K4SiSe4 (P42/nmc) by r²SCAN+rVV10 -> valence-band separation E_v1 − E_v2 0.00 eV
RbSm2CuS4 (Cmcm) by r²SCAN -> valence-band separation E_v1 − E_v2 0.00 eV
LiMoS2 (P-1) by r²SCAN -> valence-band separation E_v1 − E_v2 0.11 eV
Sr2AtO6H (P1) by r²SCAN -> valence-band separation E_v1 − E_v2 0.03 eV
C14H8I2N4 (P21/c) by r²SCAN+rVV10 -> valence-band separation E_v1 − E_v2 0.00 eV
Rb2Tb2ZrS6 (C2/m) by r²SCAN+rVV10 -> valence-band separation E_v1 − E_v2 0.00 eV
AgGa5Se4S4 (P-42m) by r²SCAN -> valence-band separation E_v1 − E_v2 0.00 eV
Ca3Ti2O7 (I4/mmm) by r²SCAN -> valence-band separation E_v1 − E_v2 0.04 eV